Computed values

Cr₄MnTi₃ (Im3̄m, #229) by RPA@PBEsol (remark: doubtful: it includes the strain energy of another functional's geometry) => formation energy from the elements 0.11 eV atom⁻¹
CoSBr (C2/m, #12), two-dimensional (2D) nanosheet, 1 layer by r2SCAN+rVV10 => formation energy from the elements -0.57 eV atom⁻¹
Sn₂Ni₄Sr (I4/mcm, #140) by PBEsol => formation energy from the elements -0.35 eV atom⁻¹
Sn₄ZrS₂Se₈ (Cm, #8) by rVV10 => formation energy from the elements -0.51 eV atom⁻¹